First-principles data

a-Si3N4 slab terminated by NH2 (4.3 nm⁻²) and NH (4.3 nm⁻²), reaction Mo(CO)6 → Mo(CO)5* + CO at a full inhibitor layer of butanoic acid (bound by nPrCOOH + NH2* → C4H7O2* + NH3; 4.3 per nm²), less one molecule per cell,, 1.16 nm² of surface per supercell
functional: r2SCAN+rVV10
remark: not checked against measurements; its edge-sharing tetrahedra may be unusually reactive; one patch of a glass that a learned potential made; the slab has a lower form
ΔE_rxn (separated reactants → adsorbed products): 0.85 eV

aqueous-phase [RuO4]−, tetrahedral, doublet
functional: B3LYP-D4/C-PCM with no outer waters
ZPE correction: 28.2 kJ mol⁻¹
symmetric Ru–L stretch frequency (harmonic): 905 1/cm
coordination number of ruthenium: 4